compound, space group, system, measured, theory, remark, electron affinity [eV]
NaBaP(101̄0) surface, P6̄2m, slab thickness = 20.4 Å, -, B3LYP, -, 1.28
beta-Si₃N₄(0001) surface, -, slab thickness = 5.9 Å, Si3N4 (amorphous): electron affinity 2.1 eV, DFT (PBEsol), -, 3.95
BiSbSTe₂, R3m, "atomically thin sheet, 3-layer stack", -, PBEsol+D3(BJ), doubtful, 4.44
zinc blende GaP(110) surface, F4̄3m, slab thickness = 5.8 Å, "electron affinity 3.45 eV (single crystal, (110) face, cleaved surface, approximate preliminary value, photoemission)", r2SCAN meta-GGA, -, 4.97
rock-salt LiCl, Fm-3m, "(110) surface, 9.0 Å film", -, DFT-LDA, -, 1.79
MoTe₄Br, P1̄, "atomically thin sheet, 2-layer stack", -, HSE06 hybrid DFT, -, 3.86
K₃P(0001) surface, P6₃/mmc, slab thickness = 9.7 Å, -, DFT-LDA, -, 2.00
rock salt MgSe(001) surface, -, slab thickness = 8.2 Å, -, DFT (PBEsol), -, 3.54
Li₂TiO₃(010) surface, C2/c, slab thickness = 12.8 Å, -, revPBE, -, 4.21
ordered K₀.₈Na₀.₂Cl(112̄0) surface, R3̄m, slab thickness = 4.4 Å, -, DFT (PBE), -, 1.58
CdScInO4, R3m, "(11-20) surface, 3.5 Å film", -, DFT (PBE), -, 4.12
gamma-P₃N₅(100) surface, Imm2, slab thickness = 5.2 Å, -, r2SCAN meta-GGA, -, 4.77
ordered AlAs₀.₅Sb₀.₅(112̄0) surface, R3m, slab thickness = 4.2 Å, -, DFT (PBEsol), -, 3.78
3C-SiC(110) surface, F4̄3m, "slab thickness 15.4 Å, H-passivated", -, HSE06@PBE, -, 3.03
chalcopyrite CuGaS₂(110) surface, I4̄2d, slab thickness = 9.4 Å, -, r2SCAN meta-GGA, -, 3.74
ordered PbTe₀.₅S₀.₅(110) surface, P4/mmm, slab thickness = 12.6 Å, -, TPSS, -, 3.82